We ran RPBE//rev-vdW-DF2 on the SiHI₃* → SiI₃* + H* elementary reaction on Si-terminated ZrSi₂ ((021) facet, axes c < a < b) (remark: the path may rise further; only an estimate, as no saddle converged; the top lies below the separated reactants or products) and found that its transition-state energy relative to the gas-phase reactant is 0.45 eV.
When titanium on the tungsten site in 2H-WS₂ (spin-polarized, total moment 0 μB at charge state 0 and 1 μB at charge state -1) is calculated with HSE06 (remark: from an extrapolated curve; such barriers missed their lab check, and real ones can be far lower), the classical thermal barrier for hole capture from the 1D configuration-coordinate model, starting charge state -1 is 0.88 eV.
We ran r²SCAN on Cᵢ migration in zinc-blende InP [F-43m] (path: the lowest for long-range travel, charge 0) (remark: a change of spin could lower the barrier; this method missed its lab check) and found that its lowest eigenvalue of the saddle-point elastic dipole tensor relative to the orientation-averaged ground state (positive for lattice expansion) is -5.1 eV, its intermediate principal component of the activation elastic dipole, saddle point minus orientation-averaged ground state (positive if it expands the crystal) is -2.1 eV and its ΔP_max, largest principal elastic dipole of the transition state after subtracting the orientation-averaged ground-state dipole (positive for dilatation of the crystal) is 5.2 eV.
When heavily doped InSb (F-43m) with 6.25% substitution of Sb by S ([S] = 9.0×10²⁰ cm⁻³) (ordered neutral dopants, r2SCAN+rVV10 lattice parameters of the pristine host, spin-orbit coupling neglected) is calculated with HSE06 on r2SCAN geometries (remark: not checked against measurements; the mass is rough, as the band is strongly mixed), the v_doped/v_undoped (band velocity at the Fermi surface, supercell folding corrected) is 0.92.
We ran r2SCAN+rVV10//rev-vdW-DF2 on splitting of CH₂NH₂* into CH₂* + NH₂* on the mixed silicon/titanium-terminated Ti₅Si₃(0001) surface (remark: the same calculation in rev-vdW-DF2 missed its lab check; run without spin, with rev-vdW-DF2's change with spin added; the program warned about an electronic state) and found that its activation energy from the adsorbed reactant is 0.75 eV.
We ran LC-ωPBE-D3(BJ)/SMD//B3LYP-D4 on the wet-etch step in which F⁻, with NH₄⁺ present, breaks the Si-Si bond of SiHF-Si on an edge of a ten-atom silicon cluster terminated by H (cluster model of the (100) Si face), in aqueous solution (3 additional explicit water molecules, 1 M preassociated etchant, associative pathway) (remark: this method missed its lab check; no saddle was found, so a constrained structure stands in for it; in ωB97M-V/SMD it lies below a neighboring minimum, so is no barrier from that side) and found that its ΔG_TS2 (Si-Si breaking, T = 25 °C, relative to the free reactants) is 71.0 kJ/mol.
We ran TASK on interstitial O near the Al₂O₃/Ga-terminated GaAs(001) interface (0.7 Å into the GaAs from interface 2, the lower cation-terminated (001) face of GaAs against Al2O3, bonded to 4 Al at charge 0, bonded to 2 Al at charge -2) (remark: one site in one model; the defect moves or rebonds away from this site; its depth differs with its charge; the same calculation in HSE06 missed its lab check) and found that its thermodynamic charge transition level ε(0/-2) referenced to the GaAs valence band maximum is 0.55 eV.
We ran r2SCAN on r2SCAN+rVV10 geometries on a Si atom (in SiH3; bonded to 3 H, and to 3 Ta of the surface; one of 2 alike) of the adsorbed product of the step Si2H6 → SiH3* + SiH3* on clean Ta(110) surface (adsorbed at a surface density of 0.81 × 10¹⁴ per cm²) (remark: the product may have lower forms) and found that its ground-state QTAIM charge of Si is 1.11 e, its final-state partial charge on Si from Bader analysis, including the charge of the core hole is 0.19 e and its adsorbate's uptake of Bader electrons in response to core ionisation (overstates the charge transfer) is 1.01.
We ran r2SCAN ΔSCF on r2SCAN+rVV10 geometries on a surface Al atom (bonded to 9 Al, and to O and N of the adsorbate; 0.2 Å above the adsorbate-free surface's top heavy atom) beside intact adsorbed NO on clean Al(111) surface (adsorbed at a surface density of 0.91 × 10¹⁴ per cm²) (remark: its lab check passed, but had no case like this; at best metastable, as a reacted form is lower) and found that its BE(Al 2p3/2) relative to the Fermi edge with single-line experimental calibration is 72.91 eV, its Al 2p3/2 BE shift from the substrate signal is 0.26 eV, its Al 2p3/2 core-level shift excluding final-state screening, relative to the same line of the substrate is -0.02 eV and its final-state contribution to the Al 2p3/2 core-level shift relative to the substrate peak is 0.28 eV.
When bond scission in Mo(PF₃)₂* to give Mo(PF₃)* and PF₃* on a β-Mo₂N(001) slab terminated by Mo and N atoms is calculated with rev-vdW-DF2 (remark: this method missed its lab check; the barrier may be far too high, as the path may not begin at the reactant's lowest pose; no saddle, as the path falls straight to the products), the maximum energy along the proposed reaction path, relative to the adsorbed reactant is 0.78 eV.
When a shorted capacitor of polar (Pca21) Hf0.5Zr0.5O2 (001) between W(110) electrodes (8 cation planes thick, ordered alloy, bcc W strained to fit the film, single domain, polarization counted from cubic fluorite, with Ga in place of all the outermost cations and 1/2 O removed for each outermost cation at its top interface, polarized toward the top interface) is calculated with LDA on r2SCAN+rVV10 geometries (remark: not checked against measurements; an interface reacted), the ΔΦ_Bn (top interface, vs. stoichiometric interface) is -0.11 eV.
When a pair made of silicon on the indium site and silicon on the indium site in bixbyite In₂O₃ [Ia-3] (charge +2, C1 symmetry, local vibrational mode: the 7th highest of 8 found about its light atoms) is calculated with r²SCAN (remark: its lab check passed, but had no case like this; further local modes may be missing), the mode frequency (harmonic) is 705 cm⁻¹ and the harmonic vibrational wavenumber with ³⁰Si substituted for ²⁸Si at both Si atoms of the defect is 701 cm⁻¹.
When the removal of one surface atom as SiO(g) on 29.8 O/nm² adsorbed on the initially bare 4H-SiC (11-20) surface (cell area 1.07 nm²) is calculated with rev-vdW-DF2//r2SCAN+rVV10 (remark: not checked against measurements; a rebuilt layer, which a real surface needn't reach; an upper bound), the lowest-energy removal cost among the sites examined, any ligands taken off the surface is 5.43 eV.
When AlN(10-10), with one F on each top Al and one H on each top N, after replacing 3.2 N per nm² by 3 F each (0.93 nm² cell) is calculated with HSE06//r2SCAN+rVV10 (remark: a rebuilt layer, which a real surface needn't reach), the ΔE_vac vs. the unmodified surface (referenced to the potential deep in the slab) is 0.97 eV.
We ran HSE06 on cadmium on the hafnium site in monoclinic HfO₂ [P2₁/c] (charge -1, spin 1/2, about C1 symmetry, nucleus: Hf with 7 O at 2.04 to 2.25 Å, 2.13 Å from the atom with the most spin) (remark: this charge is never the stable one) and found that its net spin within the atom's Voronoi cell is -0.008 electrons, its PAW-sphere p spin population of the atom is -0.001 electrons and its d contribution to the site's PAW-sphere spin magnetisation is -0.009 electrons.
When the reaction Ru(chd)(CO)3* + O* → Ru(CO)3* + cyclo[CH(O)CH2CH2CHCHCH]* on Ru(10-15) precovered with 5.9 O per nm² (1.69 nm² cell, chd: 1,3-cyclohexadiene) is calculated with RPBE//rev-vdW-DF2 (remark: a ligand is bound by another atom than usual; the layer rearranges into a higher form than its reference, and a lower one may exist; an adsorbed state may be short-lived; the barrier may be far too high, as the path may not begin at the reactant's lowest pose; the search may have missed a lower arrangement of the layer; only an estimate, as no saddle converged), the transition-state energy relative to the separately adsorbed reactants is 1.91 eV.
We ran HSE06 on r2SCAN+rVV10 geometries on B1-phase GaN with Be occupying 4.17% and Ti occupying 4.17% of cation sites (fully relaxed Ga₄₄Be₂Ti₂N₄₈ supercell, one special quasi-random structure) (remark: not checked against measurements) and found that its valence band offset relative to the wurtzite phase (anion-aligned) is 0.13 eV and its CBO with respect to the wurtzite phase (anion-aligned, positive if higher than in wurtzite) is -1.11 eV.
We ran DLPNO-CCSD(T)/CBS//B3LYP-D4 plus ωB97M-V/SMD solvation on the aqueous oxidation of the Si-H bond of SiH2(SiH3)-H (a cluster model of silicon) by H2O2 with HCl (3 further explicit waters, etchant at 1 mol/L, its parts already together, one-step oxidation) (remark: this method missed its lab check) and found that its relative Gibbs energy of the pre-reactive complex (25 °C, separated reactants as zero) is 31.8 kJ/mol, its transition-state Gibbs free energy relative to separated reactants, Si-O and H-O formation, Si-H and O-O cleavage and H transfer at 25 °C is 131.4 kJ/mol and its relative Gibbs energy of the post-reaction complex (25 °C, separated reactants as zero) is -413.1 kJ/mol.
We ran HSE06 on r2SCAN geometries on a Zn atom (bonded to 4 O at 1.94 to 2.05 Å) (the lower in coupling of 2 such) in amorphous In-Ga-Zn-O (In:Ga:Zn = 5:1:6) (melt-quench model no. 6, without defects) (remark: such values missed their lab check; a learned potential made the glass) and found that its ⁶⁷Zn NQCC (C_Q) is 19.8 MHz.
When the recoil ejection of H from the surface of HF-modified Ge(100) (0.8 HF nm⁻² added to the bare p(2×2) buckled-dimer surface) (hydrogen at a depth of 0.14 Å from the slab's highest atom, attached through 1 H–Ge bond, recoiling perpendicularly outward, 0 K, 1.28 nm² cell) is calculated with r2SCAN molecular dynamics (remark: not checked against measurements), the estimated outward kinetic energy E_k retained by the hydrogen atom after ejection by a recoil of 3.259 eV is 0.08 eV and the estimated outward kinetic energy E_k retained by the hydrogen atom after ejection by a recoil of 4.679 eV is 1.52 eV.
We ran HSE06 (partly with r2SCAN force constants) + T-matrix and Boltzmann transport on potassium on the indium site in GaInZnO₄ [R3m] (ordered model, q = -2, n_def = 1×10²⁰ cm⁻³, without phonon-carrier scattering) (remark: the same calculation in r2SCAN missed its lab check on dopants that give free carriers; the defect's scattering is probably a little low; the real, disordered material conducts heat much less well) and found that its avg. phonon-defect relaxation rate 1/τ_def (f = 0.5 THz) is 0.027 ns⁻¹, its avg. phonon-defect relaxation rate 1/τ_def (f = 1 THz) is 0.37 ns⁻¹, its avg. phonon-defect relaxation rate 1/τ_def (f = 1.5 THz) is 1.7 ns⁻¹, its avg. phonon-defect relaxation rate 1/τ_def (f = 2 THz) is 4.2 ns⁻¹, its avg. phonon-defect relaxation rate 1/τ_def (f = 3 THz) is 48 ns⁻¹ and its avg. phonon-defect relaxation rate 1/τ_def (f = 4 THz) is 46 ns⁻¹.
We ran harmonic transition-state theory on RPBE//rev-vdW-DF2 on the surface reaction N₂H₄(ads) → 2 NH₂(ads) on Ir(111) with 3.1 preadsorbed acetylacetonate ligands per nm² (1.61 nm² cell, acac: acetylacetonate) (remark: the layer rearranges into a lower form than its reference; the layer has a lower arrangement that the search missed; the search may have missed a lower arrangement of the layer) and found that its log10(k_rev/s⁻¹) at 300 °C, per site at unit coverages is 5.3.
We ran PBEsol on the band of the antisymmetric C-H stretch of CH3 bonded to Si (6 modes per cell) at the reacting site after the step O-H* + SiMe3(NMe2) → O-SiMe3* + HNMe2 on α-cristobalite SiO2(101) with 4.9 single silanols per nm² (1.6 nm² cell) (remark: not checked against measurements; the product may have lower forms; rough, from few k-points) and found that its IR band intensity per simulation cell (sum over both field directions parallel to the surface) is 15 km/mol.
When Ni migration by the interstitial mechanism in W [Pm-3n] is calculated with r²SCAN (remark: not checked against measurements; activation energies built on it missed their lab check), the activation energy for migration in three dimensions is 0.60 eV.